[HSE06] rhombohedral BeNi3O4 [R3m]: calculated band gap = 3.24 eV
[HSE06] orthorhombic CaO6Pt3 [Cmmm]: calculated band gap = 1.11 eV
[r2SCAN] orthorhombic GeTa5 [Pnna]: calculated band gap = 0.00 eV
[r2SCAN+U] cubic NiO2Zn [Fd-3m]: calculated band gap = 2.13 eV